According to transition-state theory on rev-vdW-DF2//r2SCAN+rVV10 (no better than guessing on published processes), the initial uptake of tetrakis(dimethylamido)hafnium with no inhibitor on bare CoSi2(111), ending in a Si-Co-Si trilayer versus amorphous HfO2 with 6.7 OH per nm² (precursor partial pressure 10 Pa) (remark: this method missed its lab check on sticking probabilities; first steps on ideal surfaces, not a film's selectivity; one patch of a glass that a learned potential made; this approach missed its lab check on selectivity; uptake on CoSi2(111) may be too high) has a log₁₀(r(CoSi2(111))/r(HfO2)), T = 150 °C of 0.0, a log₁₀(r(CoSi2(111))/r(HfO2)), T = 250 °C of 0.0 and a log₁₀(r(CoSi2(111))/r(HfO2)), T = 350 °C of 0.2.